second transition state in the aqueous cleavage of the Si-N bond of Si(NH$_2$)$_2$(OH)-NHSiH$_3$ (a cluster model of silicon nitride) by water, 4 further explicit waters, in pure water, associative path; at this point: 2 H transfers by B3LYP-D4/C-PCM → Si-N bond distance (bond to the leaving group) 1.735 Å, imaginary frequency magnitude 930 cm-1
CdTe (F-43m) with Sb replacing 3.12% of the Te atoms (4.5×10²⁰ cm⁻³), periodic impurity array (q = 0), undoped r2SCAN+rVV10 latt. params., w/o SOC by DFT (r2SCAN) (remark: not checked against measurements) → centroid of the Sb p resonance in the valence band relative to E$_{VBM}$ -0.31 eV, bottom of the Sb p level in the valence band (above the valence band edge) -0.44 eV, upper edge of the Sb p states within the valence band, referred to the VBM -0.15 eV, fractional occupation of the Sb p level in the VB 98 %, share on Sb of the Sb p level in the valence band 28 %
the aqueous cleavage of the Sc-N bond of ScCl2(H2O)-NHSc(OH)2(H2O) (a cluster model of ScN) by H2O2 (keeping its O-O bond), 3 further explicit waters, etchant at 1 mol/L, an alternative to the lowest path found, a path on which the metal first binds the new group by r2SCAN-D4/SMD//B3LYP-D4 (remark: this method missed its lab check; the metal has fewer neighbors than in many solids, so may react far more easily than its film; the metal may hold too few waters; ωB97M-V's barriers on metals are below measured ones; forms with a further bridge, which can be much lower, were left out) → largest free energy barrier at 25 °C measured from the reactants or any preceding minimum 50.7 kJ mol⁻¹
the reaction HCl* → Cl* + H* on Si-terminated IrSi(011) (axes b < a < c) precovered with 5.1 OH per nm², 1.57 nm² cell by rev-vdW-DF2 (remark: not checked against measurements) → surface reaction energy ΔE, each adsorbate in its own cell -0.69 eV
Si–C bond breaking by F⁻ in aqueous solution for SiF$_3$–CH$_2$NH$_2$, a cluster model of an unexposed or plasma-treated low-k dielectric film, extra explicit waters: 3, etchant: 1 M, mechanism: associative by LC-ωPBE-D3(BJ)/SMD//B3LYP-D4 (remark: this method missed its lab check) → ΔG of the reactant complex vs. separated reactants (25 °C) 37.8 kJ mol⁻¹, relative Gibbs energy of intermediate 1 (adduct, 25 °C, separated reactants = 0) -44.4 kJ mol⁻¹, Gibbs energy at 25 °C of the second transition state, where the silicon–fluorine bond forms, referenced to infinitely separated reactants -11.7 kJ mol⁻¹, second-intermediate free energy referenced to the free reactants (adduct, 25 °C) -34.6 kJ mol⁻¹, Gibbs energy of the third transition state relative to the separated reactants (Si-C breaks and 3 H transfers, 25 °C) 83.5 kJ/mol, G$_{rel}$ of the product complex (25 °C, reference: infinitely separated reactants) -124.9 kJ mol⁻¹
surface reaction MoO$_2$Br$_2$_ad → MoO$_2$Br_ad + Br_ad on Si-terminated Mo$_3$Si(110) in the presence of 5.9 coadsorbed I per nm², in-plane cell area 1.35 nm² by r2SCAN+rVV10//rev-vdW-DF2 (remark: the same calculation in rev-vdW-DF2 missed its lab check on clean surfaces' barriers; the barrier may be far too high, as the path may not begin at the reactant's lowest pose; the layer rearranges into a higher form than its reference, and a lower one may exist; only an estimate, as no saddle converged) → E$_{TS}$ − E(gas-phase reactant) -0.41 eV, transition-state energy relative to that on the clean surface, both referenced to the gas phase 2.64 eV
HfO$_2$/SiO$_2$/strained-Si$_{0.75}$Ge$_{0.25}$(001) stack (Si in-plane lattice parameter), Si atom (bonded to 2 H at 1.48 to 1.50 Å, 1 O at 1.65 Å and 1 Ge at 2.38 Å; bonded to the added H; 0.3 Å into the amorphous SiO2 from the Si0.75Ge0.25/SiO2 interface at the channel's lower face) at interstitial H (charge -1; 1.3 Å into the amorphous SiO2 from the Si0.75Ge0.25/SiO2 interface at the channel's lower face) in a stack by HSE06 ΔSCF (remark: atoms' shifts narrowly missed their lab check; one small model of the interface; the alloy is an ordered stand-in; the frozen core made Si's shifts 12% too large in test molecules) → ΔE$_B$(Si 2p) relative to the same atom in the defect-free system -0.34 eV
the reaction CH3CH2OH* → CH2CH2OH* + H* on Ru(0001) precovered with 1.3 dmbd per nm², 1.59 nm² cell, dmbd: 2,3-dimethylbutadiene by r2SCAN+rVV10//rev-vdW-DF2 (remark: not checked against measurements) → surface reaction energy ΔE, each adsorbate in its own cell -0.16 eV
In-Ga-Zn oxide (amorphous, 2:1:3 metal atomic ratio), In atom (bonded to 5 O; 2.61 Å from the defect) at an O vacancy with two H 3.6 and 3.9 Å away (charge +2; as one H on metal and a hydroxyl; the missing O was bonded to 1 In and 3 Zn; the metals nearest to the vacant site are Zn at 1.7 Å, Zn at 2.2 Å, Zn at 2.2 Å, In at 2.5 Å and Zn at 3.0 Å) by DFT (r2SCAN) (remark: such values missed their lab check, which had only other elements; a learned potential made the glass) → C_Q (e²qQ/h) of ¹¹⁵In -220 MHz, quadrupole asymmetry parameter η 0.56
quartz (SiO$_2$) (P3$_2$21), N replacing O adjacent to Hf replacing Si (N$_{\mathrm{O}}$–Hf$_{\mathrm{Si}}$), charge +2, spin 1/2, about C1 symmetry, nucleus: O with 1 N at 1.32 Å and 1 Si at 1.74 Å, 1.32 Å from the atom with the most spin by hybrid DFT (HSE06) → ¹⁷O hyperfine coupling (A$_{xx}$ + A$_{yy}$ + A$_{zz}$)/3 -33.5 MHz, anisotropic ¹⁷O hyperfine coupling constant b (A∥ = a + 2b) -52.9 MHz, ¹⁷O quadrupole coupling constant -12.7 MHz, η 0.58, Voronoi spin population of the atom 0.289 electrons, spin-up minus spin-down s occupation in the atom's PAW sphere 0.006 electrons
In-Ga-Zn oxide (amorphous, 10:1:1 metal atomic ratio), O atom (neighbours In at 2.13 Å (which has 4 O), In at 2.21 Å (5 O), In at 2.38 Å (6 O), In at 2.40 Å (5 O); 2.5 Å from the defect) at an O vacancy (charge +2; the missing O was bonded to 4 In; nearest metals In at 2.3 Å, In at 2.5 Å, In at 2.5 Å, In at 3.1 Å and In at 3.6 Å), broadening of 1 eV, energy axis shifted so the ZnO peak matches experiment by LAK with a full core hole on r2SCAN geometries (remark: such values missed their lab check; a learned potential made the glass) → O K-edge absorption onset at a cross section of 0.25 Mb 530.94 eV, center of gravity of the O K-edge absorption from 528 to 548 eV 537.64 eV, O K-edge XANES peak energy (peak 1 of 3) 532.0 eV, O K-edge photoabsorption peak location (no. 2 of 3) 534.9 eV, photon energy at the 3rd of 3 O K-edge absorption maxima 538.4 eV
clean monoclinic HfO$_2$($\bar{1}$11) surface, band of the Si-O stretch of O bonded to two Hf and Si (mixed with the skeletal bend at Si bonded to three C and O; one mode per cell) at the reacting site after the step SiMe3Cl → SiMe3* + Cl*, in-plane cell area of 1.3 nm² by rev-vdW-DF2 (remark: the product may have lower forms) → average bond length for the stretching mode 1.692 Å